Relaxed structures from a DFT study of interstitial O near the interface of Al2O3 on Ga-terminated GaAs(001)

They can include metastable forms and reference structures, such as a clean host or a free molecule. Learned potentials proposed many of the starting structures, and made any amorphous part.

A periodic cell (Al56As48Ga56H2O96, charge -1, net moment 1 μB), relaxed in r2SCAN:
258
Lattice="11.3358 0 0 0 11.3358 0 -0.0466 0.1965 31.2178" pbc="T T T"
Ga 8.13 2.844 0.192
Ga 2.614 8.805 0.2
Ga 11.331 11.099 0.291
Ga 5.516 5.295 0.4
Ga 5.317 0.497 0.456
Ga 2.874 2.959 0.859
As 9.832 4.302 1.39
As 6.86 7.135 1.466
As 1.296 7.161 1.49
As 9.7 9.838 1.574
As 1.277 1.393 1.74
As 4.105 10.103 1.667
As 7.01 1.497 1.852
As 4.291 4.306 2.165
Ga 8.442 5.75 2.861
Ga 11.229 2.97 2.978
Ga 11.24 8.602 2.965
Ga 5.606 8.669 2.969
Ga 2.679 5.87 3.084
Ga 8.563 11.342 3.072
Ga 2.737 0.099 3.18
Ga 5.749 2.878 3.403
As 9.844 7.141 4.4
As 9.855 1.562 4.48
As 1.31 4.358 4.47
As 4.185 7.262 4.454
As 1.319 9.966 4.503
As 7.033 10.005 4.479
As 4.18 1.472 4.623
As 7.155 4.439 4.561
Ga 11.272 0.11 5.877
Ga 2.74 2.954 5.931
Ga 5.606 5.818 5.876
Ga 11.236 5.765 5.888
Ga 8.443 8.55 5.862
Ga 2.778 8.624 5.925
Ga 5.629 0.047 5.966
Ga 8.502 2.958 5.955
As 1.341 1.504 7.345
As 7.045 1.528 7.332
As 4.201 4.38 7.302
As 1.348 7.183 7.311
As 7.021 7.187 7.343
As 9.859 10.006 7.285
As 9.885 4.358 7.384
As 4.192 10 7.379
Ga 8.468 0.09 8.726
Ga 5.608 2.949 8.74
Ga 2.787 5.786 8.732
Ga 11.282 8.617 8.742
Ga 2.773 0.095 8.775
Ga 11.278 2.917 8.781
Ga 8.432 5.76 8.77
Ga 5.618 8.594 8.785
As 1.381 4.351 10.13
As 4.208 1.518 10.16
As 9.861 1.484 10.191
As 7.021 4.34 10.198
As 4.182 7.194 10.192
As 9.853 7.199 10.156
As 1.363 10.01 10.209
As 7.059 10.03 10.152
Ga 11.306 5.778 11.532
Ga 5.65 0.102 11.575
Ga 11.294 0.099 11.647
Ga 2.765 2.929 11.558
Ga 8.417 2.873 11.621
Ga 5.613 5.793 11.612
Ga 8.449 8.614 11.598
Ga 2.782 8.598 11.67
As 9.913 4.322 12.906
As 4.158 4.35 12.944
As 1.39 1.544 13.033
As 1.335 7.131 13.036
As 7.003 7.257 13.024
As 4.272 10.045 13.015
As 9.886 9.979 13.044
As 7.006 1.465 13.087
Ga 8.505 5.765 14.242
Ga 2.902 0.167 14.426
Ga 5.502 2.953 14.403
Ga 11.297 2.997 14.441
Ga 2.789 5.711 14.45
Ga 11.313 8.583 14.505
Ga 8.444 11.319 14.498
Ga 5.563 8.619 14.581
As 7.004 4.452 15.565
As 9.89 1.496 15.785
As 9.85 7.037 15.828
As 1.598 9.968 15.758
As 4.016 7.218 15.866
As 4.134 1.646 15.973
As 1.378 4.319 15.961
As 7.1 9.954 16.077
Ga 8.239 2.902 16.888
Ga 0.243 0.192 16.973
Ga 5.626 5.845 17.034
Ga 5.833 0.403 17.223
Ga 0.183 5.975 17.358
Ga 8.219 8.014 17.362
Ga 2.401 2.716 17.624
Ga 2.635 8.624 17.733
O 7.016 1.78 17.863
O 6.665 7.168 17.945
O 0.912 7.689 17.897
H 5.022 4.79 18.001
O 1.303 1.234 18.178
O 8.73 3.695 18.441
O 11.192 10.393 18.4
O 4.313 8.39 18.615
O 4.798 11.258 18.673
Al 11.116 8.698 18.836
O 11.264 5.077 18.943
O 9.441 7.996 18.855
O 2.872 3.872 18.985
O 2.347 10 19.207
Al 7.546 2.414 19.502
Al 5.816 7.606 19.565
Al 1.109 11.296 19.574
Al 10.044 3.842 19.688
Al 4.072 9.746 19.789
Al 5.217 0.794 20.115
O 6.39 3.767 20.059
Al 4.362 4.039 20.14
Al 1.369 4.752 20.197
O 4.878 6.043 20.242
O 6.93 0.752 20.306
O 9.136 2.278 20.29
O 0.351 3.149 20.348
O 1.821 6.614 20.311
O 7.348 6.876 20.379
O 6.104 9.311 20.36
Al 8.877 7.684 20.583
O 0.02 8.633 20.594
O 4.349 2.223 20.713
O 10.873 11.309 20.716
Al 7.273 5.162 20.802
O 9.062 4.858 20.858
O 1.845 0.883 21.015
Al 3.413 6.71 21.048
O 3.876 8.439 21.13
O 8.757 9.368 21.093
Al 7.339 10.484 21.207
O 4.296 11.005 21.161
O 3.006 4.637 21.267
Al 9.722 1.12 21.381
Al 0.508 7.064 21.471
Al 10.431 9.83 21.585
Al 0.888 2.211 21.709
O 0.33 5.238 21.727
Al 3.381 1.152 21.821
O 9.935 7.075 21.943
O 8.558 0.222 22.259
Al 4.989 9.23 22.318
Al 9.983 5.222 22.421
O 6.795 5.186 22.505
O 10.753 1.836 22.631
O 6.497 10.276 22.847
O 2.128 2.766 22.859
O 3.462 6.548 22.896
O 6.024 7.844 22.99
Al 2.906 4.529 23.065
O 0.98 7.65 23.088
O 6.665 2.066 23.208
Al 5.371 6.16 23.225
O 9.007 3.81 23.294
O 10.82 9.825 23.266
O 3.97 0.761 23.427
O 4.622 4.352 23.44
Al 7.224 3.746 23.479
O 3.678 9.353 23.615
Al 7.691 0.34 23.827
Al 10.555 7.602 23.898
Al 2.573 7.868 23.894
Al 9.861 2.461 24.037
Al 7.204 8.874 24.038
O 10.519 5.807 24.069
Al 5.318 1.563 24.205
O 8.812 8.036 24.295
O 1.49 0.688 24.35
Al 0.354 10.664 24.529
Al 3.036 10.862 24.479
Al 1.563 2.632 24.673
O 2.127 4.453 24.692
O 8.172 10.263 24.816
O 8.751 1.438 24.88
O 11.175 3.121 24.955
O 5.173 6.227 24.961
O 1.746 9.649 25.041
O 6.742 4.124 25.121
O 6.376 0.529 25.216
Al 4.934 4.395 25.231
O 4.556 2.607 25.348
Al 10.77 4.82 25.478
O 6.051 8.932 25.527
O 2.304 7.133 25.59
O 10.991 8.195 25.588
Al 9.411 9.243 25.62
O 10.575 10.725 25.881
O 3.966 11.365 25.94
Al 5.774 7.292 26.167
Al 1.292 8.44 26.277
Al 5.637 10.486 26.327
O 2.029 2.315 26.422
Al 2.282 5.426 26.379
Al 7.784 1.112 26.461
O 9.351 4.834 26.494
O 7.335 6.534 26.465
Al 3.704 1.722 26.561
Al 7.566 4.514 26.649
O 3.917 4.706 26.629
O 0.542 5.161 26.808
O 7.818 2.73 27.135
O 8.813 8.929 27.286
O 4.682 7.216 27.544
Al 8.323 7.263 27.634
Al 10.567 11.133 27.573
O 6.651 11.442 27.62
Al 0.872 2.317 27.811
O 2.111 9.028 27.769
O 4.832 9.81 27.827
O 9.044 0.614 27.856
O 6.228 4.766 27.87
O 0.752 0.574 28.042
O 10.662 3.058 28.102
Al 10.348 5.12 28.133
O 9.978 6.92 28.131
O 4.413 1.7 28.158
Al 4.504 5.508 28.173
O 2.662 5.644 28.381
Al 3.766 8.494 28.357
Al 8.952 2.724 28.503
O 11.106 9.755 28.526
Al 4.917 11.32 28.705
Al 9.9 8.598 28.933
Al 1.514 10.403 28.908
O 8.703 4.497 28.964
O 1.956 2.914 29.089
Al 7.738 11.406 29.221
O 7.539 7.057 29.274
O 3.097 11.328 29.283
Al 7.024 5.275 29.387
Al 3.221 1.757 29.485
Al 1.775 4.72 29.558
O 0.098 5.292 29.631
O 8.439 9.777 29.738
O 8.264 1.835 29.925
O 5.15 5.682 29.853
O 3.555 8.432 30.051
O 6.04 11.421 30.079
H 10.722 0.837 30.354
O 9.929 7.776 30.601
O 1.231 10.141 30.694
Ga 8.058 8.222 30.777
O 4.01 2.014 31.024
O 6.978 4.464 31.001
O 2.265 4.606 31.183
Ga 10.908 6.243 31.158

A periodic cell (Al56As48Ga56H2O96, charge -2), relaxed in r2SCAN:
258
Lattice="11.3358 0 0 0 11.3358 0 -0.0466 0.1965 31.2178" pbc="T T T"
Ga 8.21 2.951 0.217
Ga 5.755 5.459 0.225
Ga 2.585 8.848 0.248
O 1.679 4.027 0.301
Ga 0.012 11.144 0.319
Ga 5.293 0.51 0.503
Ga 2.816 2.842 1.024
As 9.932 4.343 1.421
As 1.346 7.172 1.541
As 6.974 7.225 1.516
As 9.761 9.896 1.65
As 4.131 10.085 1.717
As 7.021 1.564 1.808
As 1.276 1.266 1.919
As 4.373 4.395 1.909
Ga 8.461 5.745 2.877
Ga 11.267 2.975 3.004
Ga 2.772 5.852 3.039
Ga 5.633 8.633 3.014
Ga 11.268 8.561 3.017
Ga 8.51 0.053 3.092
Ga 5.727 2.974 3.309
Ga 2.78 11.352 3.293
As 9.853 7.127 4.438
As 9.861 1.564 4.495
As 1.382 4.361 4.459
As 4.205 7.238 4.488
As 7.032 10.018 4.506
As 4.218 1.517 4.603
As 7.155 4.437 4.566
As 1.325 9.914 4.582
Ga 11.274 0.106 5.892
Ga 2.769 2.957 5.936
Ga 5.629 5.81 5.895
Ga 11.281 5.753 5.88
Ga 8.46 8.563 5.873
Ga 5.64 0.087 5.966
Ga 8.486 2.945 5.956
Ga 2.787 8.571 5.969
As 1.357 1.506 7.348
As 4.219 4.376 7.331
As 9.868 10.007 7.314
As 7.053 1.529 7.367
As 9.897 4.35 7.368
As 1.355 7.155 7.359
As 7.036 7.192 7.356
As 4.202 10.009 7.373
Ga 8.474 0.087 8.74
Ga 2.78 0.091 8.77
Ga 5.614 2.946 8.759
Ga 11.283 2.916 8.77
Ga 2.799 5.768 8.756
Ga 8.451 5.756 8.758
Ga 5.623 8.603 8.778
Ga 11.287 8.61 8.754
As 1.381 4.34 10.147
As 4.207 1.51 10.176
As 9.869 1.486 10.2
As 7.034 4.345 10.207
As 4.19 7.201 10.201
As 9.855 7.193 10.171
As 1.37 10.01 10.218
As 7.06 10.028 10.168
Ga 11.309 5.774 11.532
Ga 5.647 0.093 11.58
Ga 11.296 0.1 11.642
Ga 2.763 2.919 11.56
Ga 8.42 2.872 11.615
Ga 5.62 5.796 11.605
Ga 8.446 8.61 11.599
Ga 2.785 8.599 11.668
As 9.911 4.321 12.912
As 4.158 4.35 12.942
As 1.389 1.539 13.045
As 1.335 7.133 13.042
As 6.995 7.261 13.037
As 4.266 10.045 13.035
As 9.883 9.982 13.048
As 7.002 1.464 13.093
Ga 8.497 5.765 14.228
Ga 2.895 0.17 14.43
Ga 5.497 2.951 14.393
Ga 11.289 2.99 14.431
Ga 2.789 5.709 14.435
Ga -0.023 8.592 14.493
Ga 8.435 11.318 14.493
Ga 5.549 8.612 14.59
As 7.001 4.449 15.56
As 9.879 1.497 15.789
As 9.833 7.05 15.816
As 1.591 9.974 15.772
As 3.999 7.201 15.888
As 4.124 1.656 15.986
As 1.37 4.321 15.951
As 7.082 9.961 16.088
Ga 8.228 2.9 16.875
Ga 0.23 0.197 16.964
Ga 5.613 5.817 17.024
Ga 5.81 0.407 17.234
Ga 0.164 5.981 17.312
Ga 8.195 8.017 17.341
Ga 2.379 2.729 17.615
Ga 2.636 8.604 17.708
O 7.004 1.784 17.864
O 6.653 7.153 17.939
O 0.896 7.686 17.898
H 5.018 4.737 17.988
O 1.29 1.238 18.183
O 8.707 3.705 18.433
O 11.17 10.404 18.407
O 4.308 8.411 18.629
O 4.77 11.264 18.692
Al 11.087 8.702 18.803
O 11.255 5.078 18.903
O 9.414 7.999 18.851
O 2.82 3.892 19.014
O 2.322 9.98 19.222
Al 7.529 2.433 19.491
Al 5.796 7.625 19.532
Al 1.112 11.289 19.559
Al 10.018 3.884 19.669
Al 4.039 9.755 19.807
Al 5.182 0.806 20.131
O 6.372 3.78 20.052
Al 4.376 4.053 20.103
Al 1.372 4.76 20.131
O 4.9 6.043 20.185
O 6.9 0.773 20.302
O 9.122 2.314 20.294
O 0.334 3.171 20.345
O 1.896 6.601 20.285
O 7.311 6.923 20.393
O 6.065 9.326 20.384
Al 8.854 7.694 20.578
O -0.024 8.607 20.573
O 4.333 2.247 20.717
O 10.873 11.287 20.742
O 9.019 4.936 20.822
Al 7.199 5.209 20.795
O 1.845 0.876 20.992
Al 3.474 6.675 21.075
O 8.724 9.382 21.081
O 3.865 8.43 21.162
Al 7.307 10.506 21.198
O 4.255 11.028 21.187
Al 9.717 1.128 21.347
O 3.089 4.66 21.306
Al 0.573 7.085 21.396
O 0.273 5.311 21.604
Al 10.39 9.811 21.579
Al 0.887 2.199 21.666
Al 3.36 1.201 21.862
O 9.859 7.149 22.034
O 8.542 0.248 22.218
Al 5.01 9.252 22.303
Al 9.965 5.263 22.368
O 6.717 5.194 22.498
O 10.757 1.833 22.607
O 2.188 2.696 22.799
O 6.44 10.329 22.819
O 3.545 6.557 22.94
O 1.039 7.688 22.999
Al 3.017 4.451 23.072
O 6.025 7.852 23.06
O 6.643 2.094 23.246
O 9.011 3.831 23.241
O 10.751 9.707 23.298
Al 5.379 6.144 23.417
O 3.979 0.838 23.487
Al 7.21 3.783 23.484
O 3.695 9.399 23.617
O 4.633 4.383 23.72
Al 7.628 0.323 23.762
Al 10.625 7.618 23.813
Al 2.62 7.913 23.814
Al 9.803 2.44 23.986
O 10.626 5.819 23.983
Al 7.137 8.792 24.142
O 1.461 0.68 24.273
Al 5.325 1.631 24.305
O 1.949 4.42 24.503
O 8.233 10.155 24.537
Al 0.348 10.66 24.497
Al 3.057 10.892 24.491
Al 1.504 2.554 24.623
O 8.741 7.777 24.68
O 8.726 1.387 24.837
O 11.117 3.064 24.94
O 1.738 9.693 25.047
O 6.889 4.223 25.107
O 6.407 0.476 25.213
O 5.332 6.3 25.152
Al 10.81 4.786 25.36
O 2.257 7.181 25.456
O 10.996 8.188 25.524
Al 9.451 9.37 25.523
O 4.682 2.634 25.561
Al 5.087 4.459 25.648
O 6.113 8.936 25.665
O 10.562 10.777 25.836
Al 2.169 5.453 25.953
O 3.963 11.384 25.968
O 9.349 5.15 26.258
Al 1.287 8.459 26.263
O 1.985 2.272 26.382
Al 5.861 7.317 26.449
Al 5.634 10.511 26.397
Al 7.765 1.17 26.452
Al 8.991 7.071 26.514
Al 3.677 1.734 26.631
O 3.59 4.85 26.644
Al 7.562 4.588 26.737
O 0.578 5.197 26.691
O 7.371 6.529 26.953
O 7.889 2.804 27.059
O 8.868 8.878 27.098
O 5.855 4.581 27.37
O 6.619 0.191 27.633
O 4.552 7.204 27.614
Al 10.458 11.024 27.594
O 9.019 0.675 27.809
Al 0.814 2.251 27.791
O 2.078 8.988 27.771
O 10.127 6.912 27.9
O 4.829 9.819 27.877
O 0.633 0.514 28.032
O 10.654 3.172 27.984
Al 10.496 5.18 28.062
O 4.314 1.685 28.246
Al 4.508 5.445 28.24
Al 8.962 2.79 28.447
Al 3.735 8.524 28.42
O 10.982 9.627 28.49
O 8.665 4.645 28.656
Al 9.594 8.402 28.816
Al 4.848 11.325 28.767
Al 1.368 10.312 28.918
O 1.8 2.764 29.155
O 3.128 5.21 29.242
O 3.008 11.253 29.277
Al 7.713 11.517 29.252
Al 7.486 5.793 29.447
Al 3.1 1.67 29.557
O 0.16 5.324 29.582
O 5.691 5.912 29.616
O 8.055 7.443 29.579
Al 1.729 4.495 29.837
O 8.492 10.008 29.788
O 8.278 1.979 29.887
O 3.513 8.439 30.103
O 6.006 11.5 30.097
H 10.741 0.939 30.429
O 10.232 7.911 30.605
O 1.177 10.142 30.715
O 7.336 4.738 30.977
O 3.903 1.944 31.08
Ga 11.019 6.319 31.149
Ga 8.454 8.594 31.106

A periodic cell (Al56As48Ga56H2O96, charge -2), relaxed in r2SCAN:
258
Lattice="11.3358 0 0 0 11.3358 0 -0.0466 0.1965 31.2178" pbc="T T T"
Ga 8.097 2.863 0.191
Ga 2.571 8.821 0.232
Ga 11.293 11.111 0.293
Ga 5.58 5.341 0.395
Ga 5.288 0.497 0.48
Ga 2.859 2.966 0.885
As 9.809 4.334 1.378
As 1.265 7.16 1.494
As 6.869 7.17 1.526
As 9.665 9.842 1.561
As 4.085 10.099 1.694
As 1.249 1.399 1.751
As 6.984 1.514 1.849
As 4.301 4.337 2.134
Ga 8.415 5.76 2.886
Ga 11.197 2.986 2.971
Ga 11.205 8.599 2.959
Ga 5.579 8.651 3.011
Ga 2.669 5.867 3.075
Ga 8.525 11.344 3.067
Ga 2.709 0.104 3.192
Ga 5.718 2.902 3.403
As 9.826 7.146 4.42
As 9.828 1.564 4.477
As 1.294 4.361 4.469
As 4.147 7.258 4.482
As 1.287 9.967 4.508
As 7.005 10.014 4.497
As 4.16 1.481 4.628
As 7.136 4.438 4.582
Ga 11.248 0.118 5.873
Ga 2.721 2.961 5.93
Ga 5.586 5.819 5.884
Ga 11.224 5.769 5.887
Ga 2.742 8.628 5.932
Ga 8.424 8.561 5.866
Ga 5.606 0.061 5.971
Ga 8.478 2.955 5.96
As 4.181 4.383 7.318
As 1.325 7.186 7.331
As 9.841 10.014 7.298
As 1.323 1.509 7.351
As 7.024 1.532 7.351
As 9.87 4.359 7.387
As 7.003 7.192 7.353
As 4.17 10.005 7.385
Ga 8.45 0.096 8.729
Ga 5.589 2.953 8.746
Ga 2.77 5.793 8.736
Ga 11.261 8.623 8.745
Ga 2.756 0.101 8.772
Ga 11.263 2.924 8.778
Ga 8.418 5.763 8.765
Ga 5.598 8.602 8.781
As 1.367 4.356 10.142
As 4.19 1.519 10.174
As 9.847 1.49 10.2
As 7.007 4.347 10.208
As 4.168 7.202 10.203
As 9.835 7.202 10.167
As 1.349 10.016 10.218
As 7.042 10.034 10.162
Ga 11.293 5.784 11.532
Ga 5.636 0.103 11.577
Ga 11.281 0.108 11.642
Ga 2.752 2.935 11.556
Ga 8.404 2.88 11.617
Ga 5.602 5.801 11.608
Ga 8.433 8.621 11.597
Ga 2.769 8.607 11.668
As 9.9 4.328 12.916
As 4.148 4.356 12.95
As 1.38 1.55 13.042
As 1.325 7.138 13.047
As 6.988 7.266 13.036
As 4.258 10.051 13.033
As 6.995 1.469 13.096
As 9.875 9.986 13.05
Ga 8.493 5.776 14.235
Ga 2.889 0.179 14.427
Ga 5.494 2.959 14.395
Ga 11.284 2.997 14.437
Ga 2.78 5.714 14.441
Ga 11.308 8.6 14.499
Ga 8.437 11.327 14.495
Ga 5.55 8.621 14.587
As 7.001 4.456 15.567
As 9.882 1.501 15.801
As 9.842 7.049 15.829
As 1.591 9.981 15.774
As 4.008 7.204 15.887
As 4.127 1.66 15.985
As 1.371 4.323 15.962
As 7.094 9.961 16.086
Ga 8.235 2.914 16.885
Ga 0.239 0.202 16.978
Ga 5.626 5.831 17.036
Ga 5.827 0.413 17.216
Ga 0.177 5.982 17.334
Ga 8.216 8.023 17.357
Ga 2.397 2.734 17.623
Ga 2.654 8.595 17.695
O 7.007 1.796 17.873
O 0.914 7.687 17.905
H 5.039 4.771 18.025
O 6.675 7.157 17.955
O 1.303 1.244 18.195
O 8.725 3.714 18.447
O 11.187 10.408 18.421
O 4.324 8.392 18.629
O 4.796 11.251 18.674
Al 11.121 8.706 18.827
O 11.277 5.082 18.931
O 9.444 8.006 18.868
O 2.85 3.893 19.019
O 2.342 9.989 19.221
Al 7.555 2.43 19.499
Al 5.827 7.613 19.554
Al 1.132 11.296 19.571
Al 10.053 3.867 19.676
Al 4.059 9.747 19.786
Al 5.217 0.797 20.103
O 6.407 3.777 20.086
Al 4.386 4.056 20.136
Al 1.403 4.757 20.16
O 4.913 6.043 20.24
O 6.93 0.763 20.301
O 9.157 2.292 20.28
O 1.888 6.616 20.297
O 0.36 3.165 20.358
O 7.356 6.892 20.4
O 6.111 9.313 20.373
Al 8.892 7.682 20.59
O 0.012 8.613 20.598
O 4.362 2.235 20.707
Al 7.27 5.181 20.823
O 10.909 11.281 20.757
O 9.076 4.895 20.86
O 1.866 0.896 21.015
Al 3.465 6.697 21.074
O 3.893 8.437 21.148
O 8.755 9.359 21.122
Al 7.341 10.496 21.193
O 4.293 11.013 21.161
O 3.061 4.659 21.309
Al 9.758 1.129 21.351
Al 0.58 7.077 21.437
Al 10.423 9.81 21.601
Al 0.919 2.225 21.702
O 0.337 5.281 21.666
Al 3.403 1.17 21.83
O 9.929 7.117 22.021
O 8.577 0.245 22.208
Al 5.024 9.256 22.292
Al 10.017 5.239 22.404
O 6.813 5.203 22.538
O 10.782 1.832 22.621
O 6.473 10.321 22.816
O 2.171 2.764 22.855
O 3.536 6.559 22.938
O 6.069 7.86 23.011
Al 2.965 4.531 23.106
O 1.065 7.665 23.051
O 6.699 2.093 23.246
O 9.051 3.829 23.3
Al 5.412 6.178 23.315
O 10.796 9.715 23.317
O 4.015 0.795 23.438
Al 7.266 3.778 23.528
O 4.662 4.379 23.549
O 3.734 9.365 23.626
Al 7.692 0.353 23.759
Al 10.659 7.6 23.841
Al 2.636 7.878 23.911
Al 9.872 2.444 24.02
O 10.661 5.804 24.021
Al 7.185 8.839 24.077
Al 5.364 1.56 24.249
O 1.543 0.664 24.287
O 8.276 10.19 24.527
Al 0.425 10.656 24.49
Al 3.097 10.866 24.476
O 8.843 7.833 24.583
Al 1.594 2.607 24.658
O 2.096 4.447 24.688
O 8.773 1.401 24.851
O 11.198 3.067 24.949
O 1.785 9.633 25.036
O 5.283 6.279 25.056
O 6.45 0.472 25.2
O 6.835 4.186 25.169
Al 5.042 4.423 25.329
O 4.677 2.609 25.433
Al 10.925 4.787 25.404
Al 9.512 9.4 25.475
O 2.329 7.128 25.593
O 11.034 8.158 25.565
O 6.134 8.948 25.592
O 10.636 10.79 25.819
O 4.012 11.384 25.935
O 9.421 5.105 26.295
Al 5.896 7.312 26.323
Al 1.327 8.431 26.299
O 2.045 2.269 26.397
Al 2.317 5.435 26.413
Al 5.661 10.498 26.375
Al 7.79 1.161 26.451
Al 9.054 7.098 26.458
Al 3.735 1.737 26.589
O 3.92 4.707 26.641
O 7.424 6.532 26.61
Al 7.622 4.616 26.759
O 0.59 5.126 26.798
O 8.905 8.895 27.037
O 7.884 2.791 27.063
O 4.675 7.231 27.583
Al 10.527 11.08 27.564
O 6.633 11.505 27.613
O 9.031 0.623 27.791
Al 0.85 2.288 27.78
O 2.111 9.025 27.78
O 4.829 9.827 27.848
O 6.189 4.8 27.886
O 10.071 6.927 27.923
O 0.695 0.55 28.038
O 10.65 3.096 28.006
Al 10.388 5.164 28.094
O 4.378 1.702 28.203
Al 4.493 5.517 28.217
O 2.643 5.639 28.381
Al 3.769 8.509 28.398
Al 8.957 2.756 28.47
O 11.019 9.678 28.477
O 8.681 4.571 28.724
Al 9.653 8.507 28.738
Al 4.858 11.325 28.75
Al 1.427 10.355 28.92
O 1.909 2.904 29.062
Al 7.708 11.426 29.206
O 3.033 11.318 29.274
Al 7.052 5.435 29.357
Al 3.156 1.743 29.511
O 7.548 7.103 29.531
Al 1.742 4.711 29.555
O 0.066 5.297 29.61
O 8.386 9.797 29.633
O 8.261 1.878 29.878
O 5.099 5.725 29.88
O 3.521 8.468 30.078
O 6.016 11.446 30.085
H 10.702 0.856 30.349
O 9.945 7.807 30.488
O 1.18 10.139 30.7
Ga 8.087 8.271 30.826
O 7 4.483 30.914
O 3.96 1.992 31.037
Ga 10.866 6.31 31.118
O 2.215 4.574 31.174
